Simulation summary

Crystal & Space group & Case & Method & Remark & Result \\
\hline
As2Mg6Mn & No. 189 & - & HSE06 & - & density of states within about 0.2 eV of the Fermi energy 0.215 states/eV per atom; spin polarization P close to the Fermi level -78.33 %; largest atomic spin magnetic moment 4.242 Bohr magnetons \\
Au6InSb & No. 25 & +3% strain along [100], no Poisson relaxation & PBEsol & doubtful: the k-mesh, or the interpolation on it, may be too coarse & density of states within about 0.2 eV of the Fermi energy 0.309 states/eV per atom \\
Hf2InP & No. 194 & - & SCAN & - & density of states within about 0.2 eV of the Fermi energy 0.285 states/eV per atom \\
AlCuScSn & No. 47 & - & OFR2 & - & density of states within about 0.2 eV of the Fermi energy 0.316 states/eV per atom; ⟨v_F⟩ 7.442 10⁵ m/s \\
Cd6PtRh2 & No. 164 & - & PBEsol & - & density of states within about 0.2 eV of the Fermi energy 0.399 states/eV per atom \\
BaGeIrO6 & No. 149 & +2% equibiaxial strain in (0001), other strain components zero & r2SCAN & doubtful: the average over energy may be far from the value at the Fermi level itself, and can even change the other way & density of states within about 0.2 eV of the Fermi energy 0.185 states/eV per atom \\
BaRhSO6 & P312 & +0.75% shear strain between [0001] and [11-20] & AM05 & - & density of states within about 0.2 eV of the Fermi energy 0.666 states/eV per atom; largest atomic spin magnetic moment 0.002 Bohr magnetons \\
Mo8Nb & No. 139 & ε_biax = +1% in the (001) plane & vdW-DF2 & - & density of states within about 0.2 eV of the Fermi energy 0.590 states/eV per atom \\
Co3Ge3PdSi & No. 8 & ε_biax = -1.6% in the (100) plane & r2SCAN & - & density of states within about 0.2 eV of the Fermi energy 0.485 states/eV per atom; strain-induced change in total energy 4.448 meV/atom; average in-plane stress (tensile positive) -3.471 GPa \\
Ge4Nb4TaTi & No. 83 & ε_biax = +0.75% in the (110) plane & PBEsol & - & density of states within about 0.2 eV of the Fermi energy 0.561 states/eV per atom; strain-induced change in total energy 1.828 meV/atom; average in-plane stress (tensile positive) 2.535 GPa \\
HfSnTaTe6 & No. 156 & - & OFR2 & - & density of states within about 0.2 eV of the Fermi energy 0.466 states/eV per atom \\
hcp Cu & - & - & r2SCAN & - & density of states within about 0.2 eV of the Fermi energy 0.309 states/eV per atom; ⟨v_F⟩ 10.08 10⁵ m/s \\
BrNU & No. 129 & - & rVV10 & doubtful & density of states within about 0.2 eV of the Fermi energy 1.185 states/eV per atom; spin polarization P close to the Fermi level 100 % \\
Bi2Ga2S5 & No. 164 & constrained to the Ga2Bi2Se5 lattice & LAK & doubtful & density of states within about 0.2 eV of the Fermi energy 0.136 states/eV per atom \\
MoP2 & Cmc21 & - & TPSS & - & density of states within about 0.2 eV of the Fermi energy 0.171 states/eV per atom \\
CGaMo2 MAX phase & No. 194 & -2.4% strain along [0001], no Poisson relaxation & MS0 & - & density of states within about 0.2 eV of the Fermi energy 0.509 states/eV per atom; strain-induced change in total energy 6.122 meV/atom; uniaxial stress (+ tensile, − compressive) -8.989 GPa \\